{"formula": "InGaZnO4", "sg": "P2/m", "case": "Vac_Zn center, Ga and Zn ordered in rows, charge +1, spin 1/2, about C1 symmetry, nucleus: In with 6 O at 2.09 to 2.37 Å, 2.37 Å from the atom with the most spin", "xc": "hybrid DFT (HSE06)", "remark": "the state is in doubt; the isotropic part lacks core polarization", "isotropic ¹¹⁵In hyperfine coupling a [MHz]": -55.1, "axial ¹¹⁵In hyperfine coupling b (A∥ = a + 2b) [MHz]": 7.02}
{"formula": "bixbyite In2O3", "sg": "Ia-3", "case": "interstitial O, charge +1, spin 1/2, about C1 symmetry, nucleus: In with 6 O at 2.16 to 2.23 Å, 4.69 Å from the atom with the most spin", "xc": "DD-PBE0 on HSE06 geometries", "remark": "the isotropic part lacks core polarization", "isotropic ¹¹⁵In hyperfine coupling a [MHz]": -4.67, "axial ¹¹⁵In hyperfine coupling b (A∥ = a + 2b) [MHz]": 0.39}